GdZnTl (P6_3/mmc, no. 194) by PBE+U => total magnetic moment per atom 2.49 μB/atom
Bi2Cr4O9 (Pbam) by PBE+U => total magnetic moment per atom 0.80 μB/atom
KLaFeTaO6 (P4mm) by HSE (remark: not the ground state) => total magnetic moment per atom 0.50 μB/atom
Fe5CoNi4 (P2/m), +1% biaxial strain in the (001) plane by GGA-PBE => total magnetic moment per atom 1.71 μB/atom
pyrolusite (MnO2) by RPBE => total magnetic moment per atom 0.00 μB/atom
Zr3Nb2Cr3N8 (Pm, no. 6), with the lattice vectors of Ti3Nb2Cr3N8 by GGA-PBEsol => total magnetic moment per atom 0.35 μB/atom
CdNiCl4, free-standing 2D crystal by PBE+U => total magnetic moment per atom 0.33 μB/atom
NiPSe3 (C2/m), on the lattice of NiPS3 by GGA-PBE => total magnetic moment per atom 0.00 μB/atom